First-principles data

Compound; Space group; System; Method; Result
LaW2Al4; I4/mmm, no. 139; -; HSE06 hybrid DFT; bulk modulus B 144 GPa
FrAgCu2Se2; C2/m; -2% biaxial strain in the (010) plane; r2SCAN+D3(BJ); "energy relative to the unstrained structure 2.962 meV atom⁻¹; average in-plane normal stress (+ tensile, − compressive) -0.801 GPa"